Relaxed structures from a DFT study of interstitial H near the interface of HfSiO4 on Si(001)

They can include metastable forms and reference structures, such as a clean host or a free molecule. Learned potentials proposed many of the starting structures, and made any amorphous part.

A periodic cell (H9Hf38O176Si246, net moment 1 μB), relaxed in HSE06:
469
Lattice="10.8885 10.8885 0 -10.8885 10.8885 0 -1.2979 0.0441 32.6726" pbc="T T T"
O 1.186 3.939 0.104
O 3.584 6.826 0.085
O 3.598 17.717 0.093
O 9.245 12.319 0.167
O -1.602 12.397 0.23
O 1.075 14.799 0.194
H -2.829 16.375 0.175
Si 4.821 5.788 0.449
Si 4.821 16.667 0.442
Si 0.243 5.232 0.479
Si -5.26 10.262 0.464
Si 5.62 10.255 0.473
Si 0.208 16.161 0.451
Si -3.467 8.666 0.649
Si -2.827 13.421 0.566
Si 8.106 13.396 0.637
Si 2.545 7.934 0.738
Si 7.406 8.657 0.672
Si 10.347 11.238 0.708
Si -0.537 11.26 0.722
Si 2.548 18.822 0.729
Si 2.269 2.891 0.77
Si 2.226 13.793 0.793
Si -2.007 15.56 1.139
Si -1.569 4.188 1.743
Si -4.446 6.879 1.804
Si -4.391 12.148 1.781
Si 6.481 12.14 1.773
Si 3.84 4.16 1.909
Si 6.399 6.909 1.857
Si -7.045 9.532 1.866
Si 3.833 9.537 1.871
Si -1.706 9.587 1.895
Si 9.177 9.582 1.901
Si 3.829 15.05 1.905
Si 1.035 1.416 2.064
Si 1.102 6.733 2.075
Si 1.051 12.28 2.09
Si 1.092 17.626 2.066
Si -3.008 5.495 3.1
Si -3.021 16.413 3.108
Si -0.337 8.183 3.232
Si -8.421 10.888 3.242
Si -5.699 13.581 3.158
Si 5.181 13.582 3.154
Si -0.332 19.078 3.234
Si -0.318 2.854 3.301
Si -5.772 8.152 3.293
Si 5.085 8.181 3.319
Si -3.042 10.917 3.296
Si 2.476 10.87 3.264
Si 7.846 10.928 3.294
Si 2.505 5.435 3.397
Si -0.25 13.62 3.438
Si 2.497 16.329 3.387
Si -4.316 14.971 4.495
Si 6.554 14.979 4.5
Si -1.703 6.824 4.571
Si -4.397 9.533 4.629
Si 1.075 9.518 4.588
Si 6.492 9.546 4.634
Si -7.082 12.28 4.581
Si 3.808 12.28 4.587
Si 9.216 12.323 4.612
Si -1.692 17.715 4.571
Si 1.078 20.423 4.579
Si 1.077 4.108 4.691
Si 3.809 6.83 4.721
Si -1.694 12.277 4.664
Si 1.088 15.012 4.714
Si 3.812 17.719 4.707
Si 10.609 10.928 5.923
Si -5.665 16.316 5.943
Si 5.212 16.319 5.948
Si 2.442 2.715 5.985
Si -0.318 5.496 5.965
Si -3.029 8.17 5.973
Si 2.411 8.195 6.01
Si 7.861 8.173 5.968
Si -5.749 10.917 5.966
Si -0.275 10.897 5.954
Si 5.144 10.924 5.977
Si 2.452 13.6 6
Si -3.025 13.663 5.978
Si 7.868 13.666 5.962
Si -0.32 16.389 5.975
Si 2.416 19.093 5.995
Si -1.655 4.122 7.334
Si -4.363 6.8 7.348
Si 1.042 6.835 7.335
Si -1.645 9.536 7.303
Si -7.106 9.566 7.345
Si 3.783 9.567 7.347
Si 9.248 9.556 7.28
Si -9.816 12.25 7.336
Si 1.071 12.248 7.343
Si -4.382 12.281 7.312
Si 6.515 12.29 7.311
Si -7.065 14.984 7.298
Si -1.654 15.009 7.341
Si 3.827 14.986 7.312
Si -4.36 17.691 7.345
Si 1.05 17.732 7.329
Si 2.442 5.465 8.64
Si -3.011 10.904 8.646
Si 7.881 10.907 8.641
Si 2.44 16.358 8.642
Si -0.29 2.744 8.681
Si -3.002 5.461 8.723
Si -5.741 8.181 8.688
Si -0.299 8.195 8.688
Si 5.149 8.181 8.687
Si -8.463 10.91 8.719
Si 2.428 10.909 8.724
Si -5.725 13.638 8.676
Si -0.29 13.631 8.687
Si 5.172 13.64 8.681
Si -3.002 16.351 8.723
Si -0.298 19.098 8.672
Si -1.675 1.374 10.02
Si 1.103 4.111 10.015
Si -7.119 6.82 10.038
Si 3.769 6.818 10.035
Si -4.353 9.547 10.03
Si 6.538 9.55 10.025
Si -7.073 12.289 10.033
Si -1.677 12.261 10.022
Si 3.82 12.29 10.034
Si 1.103 15.002 10.016
Si -1.639 17.743 10.043
Si -4.378 4.096 10.069
Si -1.643 6.846 10.054
Si -9.828 9.531 10.057
Si 1.06 9.529 10.06
Si -4.382 14.983 10.063
Si -3.039 2.7 11.415
Si -5.751 5.475 11.403
Si -0.255 5.482 11.366
Si -8.469 8.169 11.425
Si -3.009 8.191 11.421
Si 2.421 8.167 11.426
Si -11.21 10.899 11.372
Si -5.71 10.924 11.377
Si -0.322 10.898 11.374
Si 5.182 10.924 11.376
Si -3.042 13.591 11.414
Si -8.402 13.67 11.383
Si 2.489 13.672 11.382
Si -5.752 16.362 11.4
Si -0.256 16.377 11.361
Si -3.006 19.081 11.416
Si -9.791 12.269 12.625
Si 1.099 12.27 12.623
Si -1.644 15.007 12.649
Si -1.643 4.114 12.654
Si -7.06 9.558 12.709
Si 3.831 9.557 12.707
Si -4.399 6.833 12.758
Si 1.068 6.802 12.81
Si -1.663 9.56 12.791
Si -4.406 12.244 12.833
Si 6.484 12.243 12.834
Si -7.062 15.011 12.816
Si 3.828 15.012 12.818
Si -4.397 17.722 12.753
Si 1.068 17.692 12.81
Si -1.662 20.449 12.79
Si -0.236 2.756 13.921
Si -0.236 13.649 13.916
Si -3.035 5.403 14.03
Si -8.447 10.933 13.993
Si 2.443 10.933 13.99
Si -3.036 16.293 14.028
Si -5.724 8.247 14.132
Si -0.322 8.173 14.146
Si 5.168 8.246 14.13
Si -0.323 19.063 14.145
Si 2.468 5.476 14.193
Si -3.049 10.863 14.199
Si 7.841 10.862 14.199
Si -5.738 13.636 14.228
Si 5.152 13.636 14.228
Si 2.468 16.367 14.192
Si -1.585 1.447 15.275
Si -1.584 12.338 15.272
Si 1.055 4.039 15.4
Si -1.8 6.826 15.414
Si -9.74 9.56 15.375
Si 1.15 9.56 15.373
Si 1.054 14.929 15.398
Si -1.801 17.716 15.413
Si -7.033 6.875 15.534
Si 3.858 6.874 15.531
Si -7.221 12.275 15.49
Si 3.669 12.274 15.489
Si -4.281 4.074 15.556
Si -4.281 14.964 15.554
Si -4.37 9.491 15.673
Si 6.52 9.488 15.673
Si -0.5 5.303 16.564
Si -11.024 11.078 16.568
Si -0.135 11.081 16.565
Si -0.5 16.194 16.563
Si -5.262 5.876 16.689
Si -5.262 16.765 16.69
Si -2.53 2.967 16.785
Si -8.154 8.533 16.808
Si 2.736 8.531 16.805
Si -5.997 10.792 16.813
Si 4.893 10.791 16.812
Si -2.529 13.858 16.782
Si -3.561 7.543 16.872
Si -8.885 13.328 16.866
Si 2.004 13.329 16.862
Si -3.56 18.431 16.876
O -1.524 4.2 17.22
O -1.524 15.091 17.218
O -9.991 12.152 17.316
O 0.897 12.154 17.315
O -7.051 9.649 17.508
O 3.838 9.648 17.506
H -0.903 10.337 17.591
H -0.901 21.222 17.597
O 0.31 6.18 17.66
O 0.308 17.072 17.66
O -2.684 2.059 18.099
H -5.643 5.513 18.076
O -5.54 11.701 18.103
O 5.352 11.698 18.102
O -2.683 12.95 18.095
H -5.645 16.399 18.075
O -8.816 8.211 18.267
O 2.075 8.206 18.262
O 2.353 13.855 18.349
O -8.539 13.854 18.353
O -3.251 7.536 18.482
O -3.25 18.424 18.486
Hf 0.589 7.165 19.293
Hf 0.585 18.056 19.295
O -7.735 11.539 19.62
O 3.156 11.538 19.616
Si -6.104 11.892 19.6
Si 4.787 11.891 19.599
O -0.969 8.56 19.759
O -11.212 11.34 19.826
O -0.321 11.34 19.82
O -0.971 19.45 19.765
Hf -7.694 9.424 19.885
Hf 3.199 9.421 19.881
Hf -2.054 12.617 19.95
Hf -2.055 1.728 19.954
O -1.072 5.887 20.004
Hf -9.364 12.999 19.989
Hf 1.525 12.998 19.983
O -1.073 16.776 20.006
O -6.739 7.74 20.067
O 4.155 7.736 20.058
O -0.113 14.151 20.15
O -0.116 3.262 20.152
O -5.8 13.341 20.218
O 5.089 13.342 20.214
O 4.342 15.946 20.248
O 1.957 6.257 20.303
O -9.618 9.222 20.323
O 1.273 9.222 20.315
O -3.386 11.286 20.296
O 7.503 11.285 20.304
O -6.542 15.942 20.251
O 1.952 17.145 20.302
O -2.559 3.644 20.448
Hf -2.643 7.293 20.35
O -2.556 14.532 20.448
Hf -2.644 18.181 20.356
Si -0.226 9.845 20.488
O -5.689 10.544 20.468
O 5.202 10.544 20.468
Si -0.229 20.734 20.496
Si -1.171 4.393 20.719
Si 3.523 6.38 20.716
Si -1.168 15.281 20.721
Si 3.517 17.27 20.72
Si -6.636 14.515 21.005
Si 4.251 14.517 20.998
O -8.177 14.074 21.085
O 2.712 14.071 21.081
O -3.297 8.988 21.256
O 7.593 8.989 21.263
Si -4.266 10.366 21.432
Si 6.622 10.365 21.438
O -3.833 6.234 21.653
O -3.831 17.122 21.658
O -9.504 11.844 21.883
O 1.391 11.841 21.874
O -7.72 9.772 22.049
O 3.173 9.765 22.042
O -0.614 9.905 22.047
O -1.56 1.658 22.105
O -1.553 12.545 22.098
O -0.618 20.796 22.056
O -0.927 4.739 22.291
O -7.272 6.601 22.296
O 3.628 6.601 22.292
O -1.598 7.364 22.334
O -0.922 15.628 22.293
O -1.594 18.252 22.34
O -5.976 14.765 22.496
O 4.909 14.771 22.49
O -5.15 9.249 22.6
O 5.739 9.247 22.605
O -3.963 11.452 22.648
Si -8.227 11.192 22.711
Si 2.668 11.186 22.701
O 6.918 11.453 22.654
O 3.827 12.247 22.921
O -7.072 12.256 22.925
Si -2.861 12.553 23.115
Si 8.019 12.555 23.121
Si -1.23 6.044 23.21
Hf -3.545 8.003 23.178
Si -1.224 16.931 23.215
Hf -3.539 18.891 23.187
Hf -4.329 5.04 23.321
Hf -6.757 8.202 23.328
Hf 4.139 8.196 23.331
Hf -11.076 11.283 23.308
Hf -0.179 11.279 23.298
Hf -4.325 15.922 23.326
O -3.551 3.106 23.365
O -3.536 13.994 23.365
O -5.153 6.965 23.882
O 5.741 6.965 23.889
O -2.637 5.904 24.044
O -8.8 7.994 24.033
O 2.09 7.99 24.019
O -2.633 16.792 24.049
O -9.047 10.902 24.091
O 1.848 10.896 24.081
O 0.04 6.199 24.169
Hf -6.324 13.578 24.206
Hf 4.57 13.577 24.193
O 0.046 17.084 24.175
O -1.972 11.874 24.338
O 8.907 11.883 24.348
O -3.03 9.116 24.655
O 7.858 9.127 24.658
Si 1.338 6.822 24.874
O -0.229 10.018 24.936
Si 1.34 17.713 24.887
O -5.228 12.181 24.996
O 5.668 12.205 25.02
O -0.238 20.92 24.95
O -5.26 4.385 25.16
O 2.426 5.662 25.204
O -6.922 9.218 25.174
O 3.963 9.205 25.186
O -5.264 15.275 25.152
O 2.431 16.558 25.225
O -7.884 14.013 25.334
O 3.013 14.015 25.322
Hf -9.151 9.442 25.722
Hf 1.746 9.433 25.706
Hf -2.02 10.306 25.779
Hf 8.858 10.317 25.796
Si 2.52 4.398 26.208
O 0.961 7.684 26.187
Si 2.528 15.278 26.21
O 0.956 18.578 26.197
Si -4.975 11.985 26.555
Si 5.906 11.99 26.578
Si -6.369 9.281 26.699
Si 4.514 9.281 26.714
O 1.069 4.281 26.939
O -3.436 11.567 26.88
O 7.434 11.551 26.918
O -1.037 12.053 26.94
O 1.075 15.15 26.936
O -1.069 1.179 26.961
O -5.257 8.166 27.07
O 5.65 8.191 27.089
O -5.816 10.735 27.083
O 5.032 10.754 27.082
Hf -5.173 4.429 27.208
O -9.697 10.65 27.202
O 1.243 10.672 27.168
Hf -5.188 15.316 27.212
O -5.276 13.39 27.25
O 5.648 13.391 27.302
O -1.905 9.187 27.412
O -7.305 15.525 27.437
O 3.596 15.495 27.443
O -1.91 20.066 27.412
O -7.736 9.131 27.53
O 3.155 9.103 27.551
O -3.26 4.729 27.741
Si -10.687 11.674 27.823
Si 0.232 11.662 27.806
O -3.274 15.597 27.757
O -9.765 12.911 28.402
O 1.13 12.902 28.414
O -5.707 6.149 28.648
Si -5.099 7.657 28.624
Si 5.795 7.667 28.64
Hf -2.455 11.96 28.633
Hf 8.402 11.987 28.675
O -5.714 17.053 28.657
Hf 0.595 4.103 28.781
Hf 0.593 14.98 28.777
O -1.322 3.216 28.881
Si -2.412 8.892 28.908
O -1.321 14.07 28.879
Si -2.414 19.785 28.91
Si -2.243 4.603 28.989
O -3.514 7.692 28.991
Si -2.252 15.45 29
O -3.51 18.581 29.01
O -0.923 5.61 29.077
O -7.359 11.745 29.077
O 3.519 11.733 29.107
O -0.936 16.465 29.077
O -11.48 11.2 29.188
O -0.561 11.158 29.159
O -3.03 10.268 29.473
O 7.848 10.272 29.472
O -5.656 14.706 29.483
O 1.615 5.725 29.648
O -5.99 8.572 29.59
O 4.908 8.579 29.612
Si -8.588 12.594 29.583
Si 2.292 12.587 29.609
O -3.753 12.937 29.639
O 5.258 14.703 29.552
O 1.627 16.609 29.61
Hf 3.672 5.063 29.709
Hf -7.536 9.795 29.684
Hf 3.346 9.779 29.698
Hf 3.681 15.928 29.704
O -1.092 8.5 29.833
O 7.179 12.969 29.787
O -1.083 19.403 29.823
O -9.275 8.798 29.926
O -8.49 14.207 29.889
O 2.396 14.202 29.904
O 1.603 8.797 29.953
O -3.163 4.553 30.331
O -3.184 15.353 30.34
Si -4.334 3.401 30.433
Hf 0.171 7.021 30.421
Si -4.381 14.215 30.353
Hf 0.209 17.926 30.375
O -9.319 11.571 30.615
O 1.55 11.581 30.647
Hf -10.703 10.114 30.752
Hf 0.176 10.114 30.764
O 3.97 5.394 31.603
O -7.039 10.27 31.586
O 3.835 10.261 31.599
O 3.96 16.278 31.596
O -0.943 6.102 31.748
O -0.842 16.987 31.713
O -4.878 13.847 31.831
H -4.339 8.31 31.953
H 6.52 8.282 31.979
O 6.124 14.08 31.967
O 0.394 8.438 32.079
O -11.93 10.793 32.071
O -1.063 10.821 32.066
O 0.426 19.33 32.055
H -9.227 13.124 32.341
H 1.583 13.161 32.329

A periodic cell (H9Hf38O176Si246, charge -1), relaxed in HSE06:
469
Lattice="10.8885 10.8885 0 -10.8885 10.8885 0 -1.2979 0.0441 32.6726" pbc="T T T"
O 1.183 3.941 0.11
O 3.562 6.827 0.074
O 1.088 14.796 0.141
O 3.591 17.716 0.086
O 9.24 12.322 0.17
O -1.617 12.396 0.202
H -2.843 16.391 0.202
Si 0.19 16.133 0.45
Si 0.243 5.235 0.488
Si 4.811 5.803 0.45
Si -5.258 10.265 0.48
Si 5.611 10.264 0.486
Si 4.808 16.661 0.455
Si -2.831 13.431 0.566
Si 8.1 13.397 0.644
Si 2.538 7.942 0.746
Si -3.466 8.669 0.66
Si 7.393 8.667 0.671
Si 10.341 11.238 0.713
Si -0.528 11.297 0.738
Si 2.537 18.81 0.742
Si 2.268 2.894 0.777
Si 2.197 13.774 0.802
Si -2.009 15.543 1.16
Si -1.573 4.191 1.747
Si -4.452 6.881 1.807
Si 6.393 6.914 1.847
Si -4.379 12.145 1.791
Si 6.473 12.148 1.782
Si 3.842 4.163 1.912
Si -7.049 9.524 1.87
Si -1.705 9.607 1.895
Si 3.813 9.558 1.878
Si 9.173 9.577 1.901
Si 3.804 15.046 1.905
Si 1.034 1.415 2.067
Si 1.097 6.74 2.083
Si 1.085 17.595 2.07
Si 0.98 12.356 2.161
Si -3.013 5.499 3.105
Si -3.031 16.409 3.094
Si -0.341 8.197 3.234
Si -8.423 10.884 3.245
Si 2.438 10.908 3.247
Si -5.694 13.581 3.158
Si 5.166 13.587 3.158
Si -0.452 13.862 3.219
Si -0.336 19.062 3.228
Si -0.32 2.854 3.303
Si -5.77 8.153 3.303
Si 5.077 8.188 3.306
Si -3.015 10.943 3.318
Si 7.843 10.927 3.293
Si 2.505 5.438 3.398
Si 2.477 16.303 3.413
Si -4.306 14.967 4.496
Si 6.547 14.98 4.501
Si -1.704 6.831 4.569
Si -4.385 9.543 4.625
Si 1.076 9.532 4.589
Si 6.49 9.541 4.631
Si -7.08 12.279 4.579
Si -1.611 12.345 4.6
Si 3.797 12.277 4.589
Si 9.214 12.321 4.613
Si -1.691 17.694 4.566
Si 1.074 20.412 4.574
Si 1.077 4.109 4.691
Si 3.812 6.833 4.719
Si 1.04 14.933 4.666
Si 3.806 17.71 4.704
Si -0.287 10.921 5.932
Si 10.608 10.922 5.919
Si -5.661 16.312 5.936
Si 2.443 2.713 5.983
Si -0.319 5.499 5.963
Si -3.029 8.175 5.975
Si 2.41 8.199 6.003
Si 7.865 8.163 5.958
Si -5.744 10.918 5.965
Si 5.141 10.923 5.969
Si -2.999 13.643 5.954
Si 2.438 13.61 5.988
Si 7.864 13.666 5.96
Si 5.208 16.32 5.952
Si -0.299 16.364 5.953
Si 2.415 19.087 5.994
Si -1.656 4.122 7.33
Si -4.363 6.801 7.346
Si 1.044 6.839 7.331
Si -1.636 9.55 7.291
Si -7.105 9.565 7.339
Si 3.783 9.566 7.344
Si 9.246 9.55 7.275
Si -9.817 12.247 7.332
Si 1.075 12.244 7.335
Si -4.37 12.285 7.3
Si 6.511 12.287 7.308
Si -7.063 14.985 7.294
Si -1.652 15.007 7.325
Si 3.82 14.98 7.305
Si -4.358 17.688 7.34
Si 1.046 17.721 7.319
Si 2.442 5.465 8.635
Si -3.009 10.904 8.64
Si 7.881 10.905 8.636
Si 2.441 16.357 8.637
Si -0.29 2.743 8.677
Si -3.002 5.461 8.721
Si -5.74 8.181 8.686
Si -0.301 8.201 8.68
Si 5.151 8.179 8.681
Si -8.461 10.908 8.714
Si 2.427 10.91 8.72
Si -5.719 13.636 8.667
Si -0.288 13.63 8.676
Si 5.17 13.642 8.677
Si -2.997 16.346 8.714
Si -0.295 19.092 8.664
Si -1.675 1.372 10.016
Si 1.104 4.111 10.01
Si -7.119 6.818 10.034
Si -1.64 6.848 10.049
Si 3.771 6.818 10.031
Si -4.35 9.548 10.025
Si 6.539 9.548 10.021
Si -7.069 12.29 10.026
Si -1.674 12.262 10.016
Si 3.821 12.289 10.03
Si 1.102 15 10.01
Si -1.638 17.741 10.038
Si -4.377 4.094 10.066
Si -9.828 9.528 10.051
Si 1.062 9.528 10.056
Si -4.38 14.983 10.057
Si -3.037 2.7 11.413
Si -5.75 5.474 11.4
Si -0.254 5.482 11.362
Si -8.468 8.168 11.421
Si -3.007 8.19 11.417
Si 2.422 8.166 11.423
Si -11.208 10.897 11.368
Si -5.708 10.924 11.373
Si -0.321 10.898 11.369
Si 5.183 10.923 11.373
Si -3.04 13.59 11.409
Si -8.399 13.669 11.378
Si 2.489 13.671 11.378
Si -5.75 16.361 11.396
Si -0.254 16.375 11.356
Si -3.004 19.079 11.412
Si -9.789 12.268 12.62
Si 1.1 12.269 12.62
Si -1.643 15.007 12.646
Si -1.64 4.114 12.652
Si -7.059 9.557 12.705
Si 3.832 9.556 12.705
Si -4.396 17.721 12.75
Si -4.397 6.832 12.755
Si 1.07 6.801 12.808
Si -1.661 9.56 12.788
Si -4.404 12.243 12.83
Si 6.486 12.241 12.832
Si -7.06 15.01 12.813
Si 3.828 15.011 12.814
Si 1.068 17.691 12.806
Si -1.661 20.448 12.787
Si -0.233 2.755 13.918
Si -0.235 13.648 13.914
Si -3.033 5.402 14.028
Si -8.445 10.932 13.99
Si 2.444 10.932 13.989
Si -3.034 16.293 14.025
Si -5.722 8.247 14.129
Si -0.321 8.173 14.144
Si 5.169 8.245 14.127
Si -0.321 19.062 14.143
Si 2.47 5.475 14.19
Si -3.047 10.862 14.197
Si 7.842 10.861 14.198
Si -5.736 13.635 14.226
Si 5.153 13.635 14.226
Si 2.469 16.366 14.19
Si -1.582 1.446 15.274
Si -1.583 12.337 15.271
Si 1.057 4.038 15.399
Si -1.798 6.826 15.413
Si -9.738 9.56 15.374
Si 1.152 9.56 15.373
Si 1.055 14.929 15.397
Si -1.8 17.716 15.412
Si -7.032 6.875 15.532
Si 3.859 6.874 15.53
Si -7.22 12.274 15.489
Si 3.669 12.274 15.489
Si -4.28 4.073 15.555
Si -4.28 14.963 15.552
Si -4.369 9.49 15.672
Si 6.521 9.488 15.673
Si -0.499 5.301 16.562
Si -11.021 11.078 16.568
Si -0.133 11.08 16.565
Si -0.499 16.193 16.562
Si -5.261 5.876 16.687
Si -5.26 16.764 16.688
Si -2.528 2.966 16.783
Si -8.153 8.532 16.807
Si 2.737 8.531 16.804
Si -5.997 10.791 16.812
Si 4.893 10.79 16.812
Si -2.528 13.857 16.78
Si -3.56 7.542 16.872
Si -8.884 13.327 16.866
Si 2.005 13.329 16.863
Si -3.559 18.43 16.876
O -1.523 4.199 17.22
O -1.522 15.089 17.219
O -9.99 12.151 17.32
O 0.898 12.153 17.318
O -7.051 9.649 17.512
O 3.839 9.648 17.511
H -0.901 10.337 17.593
H -0.899 21.222 17.597
O 0.31 6.176 17.662
O 0.307 17.069 17.662
O -2.682 2.059 18.099
H -5.642 5.514 18.074
O -5.54 11.701 18.104
O 5.352 11.699 18.104
O -2.683 12.951 18.096
H -5.643 16.399 18.074
O -8.815 8.209 18.267
O 2.077 8.204 18.264
O -8.538 13.854 18.354
O 2.353 13.855 18.351
O -3.251 7.535 18.484
O -3.25 18.423 18.488
Hf 0.589 7.165 19.292
Hf 0.585 18.055 19.294
O -7.735 11.539 19.621
O 3.156 11.538 19.619
Si -6.104 11.892 19.601
Si 4.786 11.891 19.601
O -0.968 8.56 19.76
O -11.211 11.339 19.827
O -0.321 11.34 19.821
O -0.969 19.45 19.766
Hf -7.693 9.423 19.882
Hf 3.199 9.42 19.878
Hf -2.054 12.617 19.95
Hf -2.055 1.727 19.953
O -1.073 5.886 20.005
Hf -9.364 12.997 19.988
Hf 1.524 12.996 19.982
O -1.073 16.776 20.008
O -6.739 7.739 20.07
O 4.154 7.736 20.064
O -0.116 3.262 20.153
O -5.801 13.34 20.22
O 5.088 13.342 20.218
O -0.113 14.152 20.152
O 1.955 6.257 20.305
O -9.617 9.224 20.322
O 1.274 9.224 20.314
O -3.386 11.285 20.296
O 7.503 11.285 20.304
O -6.544 15.941 20.256
O 4.341 15.945 20.254
O 1.951 17.145 20.304
O -2.559 3.643 20.447
Hf -2.645 7.292 20.352
O -2.556 14.532 20.45
Hf -2.646 18.181 20.358
Si -0.225 9.845 20.489
O -5.688 10.544 20.468
O 5.202 10.544 20.47
Si -0.227 20.734 20.497
Si -1.172 4.393 20.72
Si 3.521 6.38 20.721
Si -1.169 15.281 20.722
Si 3.516 17.269 20.724
Si -6.637 14.513 21.009
Si 4.25 14.515 21.003
O -8.178 14.072 21.086
O 2.71 14.07 21.083
O -3.297 8.989 21.256
O 7.594 8.99 21.265
Si -4.266 10.367 21.433
Si 6.622 10.366 21.439
O -3.834 6.233 21.655
O -3.832 17.123 21.659
O -9.505 11.844 21.884
O 1.39 11.841 21.877
O -7.72 9.773 22.05
O 3.173 9.767 22.043
O -0.614 9.904 22.048
O -1.559 1.657 22.104
O -1.553 12.544 22.098
O -0.616 20.795 22.056
O -0.929 4.739 22.292
O -7.275 6.6 22.3
O 3.625 6.6 22.297
O -1.599 7.365 22.335
O -0.923 15.628 22.294
O -1.594 18.253 22.341
O -5.977 14.763 22.5
O 4.907 14.769 22.496
O -5.149 9.25 22.601
O 5.74 9.25 22.605
O -3.963 11.454 22.648
Si -8.227 11.192 22.713
Si 2.667 11.187 22.705
O 6.918 11.456 22.654
O 3.823 12.25 22.927
O -7.074 12.259 22.927
Si -2.86 12.553 23.117
Si 8.021 12.557 23.122
Si -1.232 6.044 23.211
Hf -3.545 8.004 23.181
Si -1.226 16.931 23.216
Hf -3.539 18.893 23.189
Hf -4.331 5.039 23.328
Hf -6.757 8.205 23.329
Hf 4.137 8.199 23.332
Hf -11.075 11.28 23.311
Hf -0.18 11.276 23.303
Hf -4.328 15.922 23.333
O -3.543 3.111 23.363
O -3.533 13.996 23.366
O -5.153 6.967 23.884
O 5.74 6.968 23.89
O -2.638 5.906 24.046
O -8.798 7.993 24.037
O 2.09 7.991 24.022
O -9.048 10.9 24.093
O 1.846 10.896 24.084
O -2.634 16.793 24.05
O 0.039 6.201 24.167
Hf -6.326 13.579 24.214
Hf 4.561 13.581 24.204
O 0.045 17.086 24.174
O -1.972 11.875 24.339
O 8.907 11.884 24.349
O -3.029 9.12 24.655
O 7.859 9.131 24.658
Si 1.337 6.823 24.874
O -0.232 10.018 24.939
Si 1.337 17.714 24.89
O -5.231 12.176 24.996
O 5.669 12.212 25.02
O -0.24 20.92 24.951
O -5.264 4.386 25.162
O 2.421 5.661 25.201
O -6.917 9.22 25.172
O 3.966 9.207 25.183
O -5.266 15.276 25.152
O 2.424 16.556 25.23
O -7.891 14.013 25.335
O 3.002 14.016 25.33
Hf -9.147 9.442 25.73
Hf 1.749 9.433 25.717
Hf -2.021 10.308 25.787
Hf 8.858 10.318 25.802
Si 2.514 4.399 26.209
O 0.957 7.684 26.188
Si 2.52 15.28 26.22
O 0.95 18.58 26.198
Si -4.979 11.984 26.557
Si 5.905 11.994 26.579
Si -6.372 9.28 26.701
Si 4.511 9.284 26.714
O 1.063 4.283 26.939
O -3.439 11.571 26.882
O 7.433 11.555 26.92
O -1.042 12.051 26.945
O 1.069 15.154 26.948
O -1.073 1.18 26.964
O -5.262 8.162 27.071
O 5.646 8.195 27.088
O -5.816 10.733 27.086
O 5.03 10.757 27.077
Hf -5.179 4.432 27.221
O -9.7 10.658 27.198
O 1.233 10.671 27.172
O -5.29 13.391 27.243
Hf -5.193 15.317 27.224
O 5.642 13.393 27.302
O -1.908 9.184 27.415
O -7.309 15.53 27.434
O 3.592 15.499 27.446
O -1.912 20.066 27.415
O -7.745 9.132 27.521
O 3.146 9.108 27.539
O -3.265 4.731 27.745
Si -10.69 11.676 27.828
Si 0.226 11.662 27.816
O -3.278 15.595 27.759
O -9.77 12.914 28.406
O 1.127 12.903 28.417
Si -5.103 7.659 28.628
Si 5.789 7.673 28.642
Hf -2.461 11.963 28.641
O -5.713 6.151 28.656
Hf 8.401 11.989 28.681
O -5.72 17.06 28.657
Hf 0.59 4.109 28.785
Hf 0.586 14.981 28.792
O -1.326 3.217 28.884
Si -2.414 8.891 28.913
O -1.327 14.065 28.884
Si -2.415 19.786 28.916
Si -2.246 4.605 28.994
O -3.517 7.692 28.991
Si -2.259 15.446 29.006
O -3.515 18.586 29.011
O -0.927 5.611 29.079
O 3.523 11.738 29.1
O -7.364 11.751 29.079
O -0.942 16.46 29.082
O -11.481 11.199 29.191
O -0.567 11.161 29.167
O -3.035 10.267 29.473
O 7.846 10.274 29.473
O -5.66 14.713 29.474
O 1.61 5.729 29.645
O -5.992 8.58 29.587
O 4.899 8.589 29.606
Si -8.593 12.599 29.589
Si 2.295 12.587 29.607
O -3.77 12.942 29.627
O 5.256 14.707 29.55
O 1.621 16.607 29.621
Hf 3.665 5.07 29.715
Hf -7.535 9.806 29.706
Hf 3.338 9.79 29.716
Hf 3.673 15.93 29.72
O -1.096 8.502 29.839
O 7.174 12.972 29.785
O -1.085 19.404 29.828
O -9.27 8.808 29.935
O -8.495 14.213 29.891
O 2.396 14.201 29.907
O 1.602 8.795 29.964
O -3.167 4.554 30.334
O -3.192 15.349 30.341
Si -4.338 3.403 30.436
Hf 0.175 7.028 30.436
Si -4.393 14.215 30.358
Hf 0.202 17.923 30.398
O -9.321 11.576 30.62
O 1.561 11.567 30.635
Hf -10.704 10.115 30.762
Hf 0.167 10.119 30.781
O 3.954 5.402 31.601
O -7.038 10.276 31.596
O 3.835 10.271 31.603
O 3.956 16.275 31.605
O -0.853 16.991 31.719
O -0.942 6.1 31.752
O -4.899 13.838 31.826
H -4.349 8.312 31.961
H 6.503 8.309 31.971
O 6.12 14.08 31.968
O 0.379 8.444 32.086
O -11.937 10.801 32.07
O -1.048 10.845 32.081
O 0.42 19.333 32.064
H -9.231 13.128 32.345
H 1.58 13.128 32.359
